Simulation summary

Within r2SCAN+rVV10, the reaction SnCl4(g) → SnCl3* + Cl* (dissociative adsorption) at two bonded surface atoms (bare Ge and bare Ge) on otherwise hydrogen-terminated Ge(110) surface (cell cross-section 1.36 nm² parallel to the surface) is found to have a formed Sn-Ge bond length in the final state (FS) of 2.67 Å and a formed Cl-Ge bond length in the final state (FS) of 2.19 Å.